r2SCAN meta-GGA gives Mg_i in amorphous Al3O3N (charge +2, mean over cells' lowest sites) (remark: this method missed its lab check; a learned potential made the glass) a distance between Mg and the closest atom of 1.92 angstrom.
r2SCAN meta-GGA gives an extra magnesium atom in porous organosilicate glass (SiCOH) with a 2:3 methyl-to-Si ratio (charge +2, mean over cells' lowest sites) (remark: this method missed its lab check; the glass is a bond-switching model) a distance between Mg and the closest atom of 2.04 angstrom.
r2SCAN meta-GGA gives a single Mg interstitial in bond-switching amorphous SiO2 of ordinary density (charge +2, mean over cells' lowest sites) (remark: this method missed its lab check; the glass is a bond-switching model) a distance between Mg and the closest atom of 2.03 angstrom.
r2SCAN meta-GGA predicts that interstitial Mg at the threading edge (a-type) dislocation in gallium nitride (space group No. 186) (Burgers vector 1/3⟨11-20⟩, line along [0001], glide plane (1-100), core structure: 8 ring, one defect per 10.4 Å of line) has a distance between Mg and its closest neighboring atom at the core, charge 0 of 2.02 angstrom, a Löwdin charge on Mg at the dislocation core in charge state 0 of 1.63 e, a distance of the lowest-energy site from the dislocation core centre, charge state 0 of 4.5 angstrom and a percentage excess in Voronoi volume, in the pristine core, at its preferred site in charge state 0 of 5.3 %.
DFT (PBEsol) predicts that Mg on Ti's site at the prismatic ⟨a⟩ edge dislocation in titanium (space group No. 194) (Burgers vector 1/3⟨11-20⟩, line along [0001], glide plane (1-100), one defect per 9.2 Å of line) has a distance between Mg and its closest neighboring atom in the bulk of 2.88 angstrom and a Löwdin partial charge of Mg in bulk material of 1.05 e.
DFT (PBEsol) predicts that Mg on Pd's site at the 1/2⟨110⟩ edge dislocation in palladium (space group No. 225) (Burgers vector 1/2⟨110⟩, line along ⟨112⟩, glide plane (111), one defect per 9.5 Å of line) has a distance between Mg and its closest neighboring atom in the bulk of 2.74 angstrom and a Löwdin partial charge of Mg in bulk material of 1.14 e.
RPBE gives Mg on Ni's site at the 1/2⟨110⟩ edge dislocation in Ni (space group Fm-3m) (Burgers vector 1/2⟨110⟩, line along ⟨112⟩, glide plane (111), one defect per 8.7 Å of line) a distance between Mg and its closest neighboring atom in the bulk of 2.56 angstrom, a Löwdin partial charge of Mg in bulk material of 1.03 e and a Hirshfeld magnetic moment of Mg in the bulk of 0.05 μB.
r2SCAN meta-GGA gives Mg on Al's site at the threading screw (c-type) dislocation in AlN (space group P63mc) (Burgers vector [0001], line along [0001], lowest core structure found, one defect per 10.0 Å of line) a distance between Mg and its closest neighboring atom at the core, charge -1 of 2.21 angstrom, a Löwdin charge on Mg at the dislocation core in charge state -1 of 1.65 e, a distance of the lowest-energy site from the dislocation core centre, charge state -1 of 1.9 angstrom and a percentage excess in Voronoi volume, in the pristine core, at its preferred site in charge state -1 of 18.8 %.
DFT (PBEsol) gives Mg on Mo's site at the 1/2⟨111⟩ edge dislocation in molybdenum (space group No. 229) (Burgers vector 1/2⟨111⟩, line along ⟨112⟩, glide plane (110), one defect per 7.7 Å of line) a distance between Mg and its closest neighboring atom in the bulk of 2.76 angstrom and a Löwdin partial charge of Mg in bulk material of 1.16 e.
r2SCAN meta-GGA gives an extra Mg atom in amorphous TiO2 (charge +2, mean over cells' lowest sites) (remark: this method missed its lab check; a learned potential made the glass) a distance between Mg and the closest atom of 2.01 angstrom.
r2SCAN meta-GGA gives Mg_i in amorphous LaAlO3 (charge 0, mean over cells' lowest sites) (remark: this method missed its lab check; a learned potential made the glass; charge or spin leaves the guest in some cells) a distance between Mg and the closest atom of 1.96 angstrom.